Computed values

zinc-blende CdS [F-43m], interstitial Ga; r2SCAN; binding energy of one added Ga atom: -2.86 eV; volume that one added Ga atom takes up: 25.7 Å³; change of the cell's net moment with one Ga atom added: 0.00 μB